First-principles data

[DFT (PBEsol)] Ru [P63/mmc], foreign Cu atom on the (0001) crystal face, Cu incorporated substitutionally in the Ru edge row of the close-packed B ledge (triangular riser), line density 1/(8.1 Å), unreconstructed (01-19) vicinal face, terraces of mean width 10.5 Å bounded alternately by A and B ledges (remark: converged only to about 0.04 eV): ΔΦ relative to the clean surface = 0.00 eV